First-principles data

- B1 Be1 F5 (space group Cmc21): r2SCAN net moment 0.00 μB/atom